With HSE, we obtain for a defect pair of substitutional Li on the Ga site and substitutional Sn on the Ga site in monoclinic gallium oxide (charge 0, spin 1/2, on the Ga site with 6 O at a mean 2.00 Å and the Ga site with 6 O at a mean 2.00 Å, about C1 symmetry, nucleus: O with 3 Ga at 1.84 to 1.96 Å, 2.98 Å from the atom with the most spin) a p-orbital spin population in the atom's PAW sphere of 0.024 electrons.
With HSE, we obtain for a defect pair of substitutional Al on the Zr site and substitutional N on the O site in HZO (HfZrO₄) (Pc, No. 7) (polar orthorhombic phase, Hf and Zr in alternate (001) planes, charge -1, spin 1/2, on the O site with 1 Hf and 2 Zr at a mean 2.11 Å, about C1 symmetry, nucleus: O with 2 Zr at 2.02 to 2.20 Å and 1 Hf at 2.12 Å, 2.7 Å from the atom with the most spin) a p-orbital spin population in the atom's PAW sphere of 0.034 electrons.